DFT results

Compound & Space group & Case & Functional & Remark & Closest magnesium–nitrogen distance, charge state +1 [Å] & off-center displacement of Mg (charge state +1) [Å] \\
\hline
ScAl7N8 & Cm & Mg on Al's site, an ordered alloy, on the 2a site with 4 N neighbours at a mean 1.91 Å & hybrid DFT (HSE06) & this charge state isn't settled & 1.98 & 0.12 \\